Computed values

HSE06 on r2SCAN+rVV10 geometries predicts that 4-layer WSe$_2$ with AbA BcB CaC AbA stacking (registry given bottom first, anions in caps) (remark: not checked against measurements) has an electrostatic potential offset of layer 2 relative to layer 1 (averaged over each layer's atoms, layers labelled from the bottom) of -36.8 mV, an electrostatic potential offset of layer 3 relative to layer 2 (averaged over each layer's atoms, layers labelled from the bottom) of -45.4 mV and an electrostatic potential offset of layer 4 relative to layer 3 (averaged over each layer's atoms, layers labelled from the bottom) of -51.7 mV. rev-vdW-DF2 with spin-orbit coupling gives a 5-layer stack of WS2 in AbA BcB CaC AcA CaC stacking (sites lettered from the bottom, anions in capitals) (remark: not checked against measurements) an electrostatic potential offset of layer 2 relative to layer 1 (averaged over each layer's atoms, layers labelled from the bottom) of -51.7 mV, an electrostatic potential offset of layer 3 relative to layer 2 (averaged over each layer's atoms, layers labelled from the bottom) of -60.9 mV, an electrostatic potential offset of layer 4 relative to layer 3 (averaged over each layer's atoms, layers labelled from the bottom) of -1.1 mV and an electrostatic potential offset of layer 5 relative to layer 4 (averaged over each layer's atoms, layers labelled from the bottom) of -8.2 mV.